Simulation summary

Na2CuN (P4/mmm); DFT (PBEsol) (remark: doubtful: the cell and its end members may not have kept one structure); enthalpy of mixing ΔH_mix from the Pm-3m end members Cu₃N and Na₃N: -213.6 meV/atom
TaNb2Mo5 (I4/mmm), (100) surface, 9.0 Å film; HSE06 hybrid DFT; mean density of states in a window of roughly ±0.2 eV centred on E_F: 0.601 states/eV per atom
Mg₂GaAl₃O₈ (R3m), O-site N (next to 3 Al and 1 Mg), 1 in 32; vdW-DF2 (remark: doubtful: it includes the strain energy of another functional's geometry); substitution energy E_sub: 6.2 eV
BaTi₄S₈ (R-3m), neutral Ba self-interstitial, 26-atom cell, from the pure elements; DFT (PBEsol); energy of formation: -2.5 eV
BaZn₃Ga (I4mm); BEEF-vdW; mean density of states in a window of roughly ±0.2 eV centred on E_F: 0.605 states/eV per atom
CrB-type MnB(001) surface, 17.6 Å film; HSEsol; theoretical VBM–CBM gap: 0.0 eV; vs experiment: bulk MnB (Pnma): band gap = 0 eV (a metal, no gap)
BaSr7Ti8O24 (Pm-3m); DFT (PBEsol); theoretical largest gap near E_F: 1.840 eV; theoretical HOMO-LUMO energy gap ΔE_HL: 1.840 eV
Ag₉In₂Ga (P4/mmm), neutral missing In atom, 24-atom cell, from the pure elements; HSE06 hybrid DFT (remark: doubtful: it includes the strain energy of another functional's geometry); energy of formation: 0.7 eV
TiWCo₃Al₃ (P-4m2), W-site Hf, 1 in 4; HSE06 hybrid DFT; mean density of states in a window of roughly ±0.4 eV centred on E_F: 0.318 states/eV per atom; spin polarization P close to the Fermi level: -7.94 %; total spin moment per cell: 26.35 μ_B; largest atomic spin magnetic moment: 2.149 μ_B
CaMg₅ZnCu (Imm2); DFT (PBEsol); mean density of states in a window of roughly ±0.4 eV centred on E_F: 0.470 states/eV per atom; maximum phonon frequency at Γ (simulation cell): 282.6 cm⁻¹
La₂Ni (C2/m), neutral missing Ni atom, 30-atom cell, La-rich; DFT (PBEsol); energy of formation: 0.3 eV
TiTaNbIr (F-43m), (110) surface, 6.7 Å film; DFT (PBEsol); surface energy γ: 2.7 J/m2
Ca₂Rh₄NiB₄ (Fmmm), Rh-site Cu (site 1 of 2), 1 in 12; PET-OMat-S (machine-learned potential); substitution energy E_sub: 1.6 eV
Ti2NAs (R3m); DFT-LDA; mean density of states in a window of roughly ±0.2 eV centred on E_F: 0.199 states/eV per atom; average electron speed at the Fermi level: 3.662 10⁵ m/s
Ca4Ga2Al (R-3m), (10-11) surface, 4.4 Å film; r2SCAN meta-GGA; surface energy γ: 0.7 J/m2
Fe7Co (P4/mmm); MEAM (force field); volume per atom: 12 A^3/atom
LiTbSe2 (R-3m); r2SCAN meta-GGA; largest atomic spin magnetic moment: 5.806 μ_B
Pd₆SnTe₂ (P-62m), Te-site I, 1 in 6; HSE06 hybrid DFT; mean density of states in a window of roughly ±0.4 eV centred on E_F: 0.317 states/eV per atom
La3Pt2CuIn3 (P-62m); r2SCAN meta-GGA; mean density of states in a window of roughly ±0.4 eV centred on E_F: 0.556 states/eV per atom
cubic antiperovskite Na₃TeH, neutral Cu interstitial, 40-atom cell; r2SCAN meta-GGA; maximum host-atom displacement: 0.313 Å
B2 NiAl (Pm-3m); TASK; mean density of states in a window of roughly ±0.4 eV centred on E_F: 0.400 states/eV per atom
Hf₂CSn (R-3m), neutral Hf self-interstitial, 28-atom cell; MS-PBEl; mean density of states in a window of roughly ±0.4 eV centred on E_F: 0.446 states/eV per atom
Hf₂ZrNbN₄(11-20) surface (P-6m2), 7.7 Å film; PET-MAD-S 1.6 (machine-learned potential); surface energy γ: 2.7 J/m2
Li6CuB4O10 (P1), neutral O vacancy (site 9 of 10), 42-atom cell, from the pure elements; r2SCAN meta-GGA (remark: doubtful: it includes the strain energy of another functional's geometry); energy of formation: 5.7 eV